| compound | space group | theory | remark | result |
|---|---|---|---|---|
| hexagonal V2Be3Zn | P63/mmc | DFT-r2SCAN | - | D_calc 5.09 g/cm^3; E_hull (compound itself excluded from the hull) 36 meV atom⁻¹; crystal binding energy relative to isolated atoms 3.88 eV/atom; electronic DOS g(E_F) 0.51 per eV per atom |
| Fe4NiPt | P3m1 | DFT-r2SCAN | - | E_f -0.10 eV/atom |
| rhombohedral AuInO2 | R-3m | DFT-r2SCAN | with spin-orbit coupling | E_hull (compound itself excluded from the hull) 37 meV atom⁻¹ |
| orthorhombic NbON | Pca21 | DFT-r2SCAN | - | D_calc 6.49 g/cm^3; E_hull (compound itself excluded from the hull) 48 meV atom⁻¹; crystal binding energy relative to isolated atoms 6.63 eV/atom |
| tetragonal CuBeO2 | P42/mmc | r2SCAN+U | - | D_calc 4.98 g/cm^3; E_hull (compound itself excluded from the hull) 30 meV atom⁻¹ |
| Zr3V5Si | C2/m | DFT-r2SCAN | - | transport spin polarisation P_t (negative for minority spin) 22 %; lowest intraband plasma frequency over all polarization directions 1.62 eV; largest principal value of the plasma frequency tensor 2.36 eV; ρλ product 20.4 10⁻¹⁶ Ω m²; best-axis ρλ product 15.0 10⁻¹⁶ Ω m²; product of bulk resistivity and mean free path along the least favourable axis 27.9 10⁻¹⁶ Ω m² |
| triclinic Ni3MnSc4O12 | P-1 | r2SCAN+U | - | D_calc 5.14 g/cm^3; E_hull (compound itself excluded from the hull) 36 meV atom⁻¹ |
| C14 Laves phase DyMg2 | P63/mmc | DFT-r2SCAN | 4f moments left out | total magnetic moment per atom 0.00 μB per atom |